Computed values

Within MACE-MPA-0+D3(BJ) (machine-learned potential), Ga2Si4O11 [P-1] is found to have a lowest optical-branch frequency at the BZ center (negative for an imaginary mode) of -155.0 cm-1.